{"compound": "SrCdO2", "space_group": "Fd-3m", "method": "DD-r2SCANH with spin-orbit coupling", "minimum direct energy gap less the fundamental gap with the dielectric-dependent hybrid DD-r²SCANH [eV]": 0.51}
{"compound": "Ga3Si2As3", "space_group": "R3m", "method": "DD-r2SCANH with spin-orbit coupling", "minimum direct energy gap less the fundamental gap with the dielectric-dependent hybrid DD-r²SCANH [eV]": 0.42}
{"compound": "BeAlAsTe", "space_group": "R3m", "method": "DD-r2SCANH with spin-orbit coupling", "minimum direct energy gap less the fundamental gap with the dielectric-dependent hybrid DD-r²SCANH [eV]": 0.50}
{"compound": "lithium copper hydride (LiCuH2)", "space_group": "R-3m", "method": "DD-r2SCANH with spin-orbit coupling", "minimum direct energy gap less the fundamental gap with the dielectric-dependent hybrid DD-r²SCANH [eV]": 0.13}
{"compound": "magnesium zinc fluoride (MgZnF4)", "space_group": "Cmmm", "method": "DD-r2SCANH with spin-orbit coupling", "minimum direct energy gap less the fundamental gap with the dielectric-dependent hybrid DD-r²SCANH [eV]": 0.10}
{"compound": "AgCuHgZnBr6", "space_group": "P2221", "method": "DD-r2SCANH with spin-orbit coupling", "minimum direct energy gap less the fundamental gap with the dielectric-dependent hybrid DD-r²SCANH [eV]": 0.00}
{"compound": "BaAu2SiSe4", "space_group": "I222", "method": "DD-r2SCANH with spin-orbit coupling", "minimum direct energy gap less the fundamental gap with the dielectric-dependent hybrid DD-r²SCANH [eV]": 0.22}
{"compound": "anatase-type SnO2", "method": "DD-r2SCANH with spin-orbit coupling", "minimum direct energy gap less the fundamental gap with the dielectric-dependent hybrid DD-r²SCANH [eV]": 0.50}